According to the Bethe-Salpeter equation (on r²SCAN's bands), Ti3GeO8 (C222) has a BSE binding energy of the lowest singlet exciton of 0.379 eV, a singlet–triplet energy gap ΔEST of 29.2 meV, an oscillator strength f of the lowest-energy bright exciton, maximized over light polarization of 0.4 per nm³, a total oscillator strength of the lowest bright exciton of 0.13 per nm³, a splitting between the lowest singlet and the first non-dark singlet of 0.000 meV and an energy of the first bright exciton relative to the lowest singlet exciton of 0.000 meV.